DFT results

Q: What does r²SCAN on HSE06 geometries give for a nitrogen interstitial defect paired with hafnium-site tantalum (N_i–Ta_Hf) in monoclinic hafnium oxide (charge -3, spin 1/2, about C1 symmetry, nucleus: O with 3 Hf at 2.04 to 2.19 Å, part of the defect, 3.21 Å from the atom with the most spin) (remark: in a test radical the isotropic part was over 25% off the all-electron value)?
A: The isotropic part of the ¹⁷O hyperfine tensor is -11.5 MHz and the anisotropic ¹⁷O hyperfine coupling constant b (A∥ = a + 2b) is -4.80 MHz.